Calculated properties

AlVCl$_{6}$ (space group R$\bar{3}$); PBEsol+SOC (remark: doubtful: it includes the strain energy of another functional's geometry); energy of mixing from VCl3 and AlCl3 in the R-3c structure: 20.01 meV/atom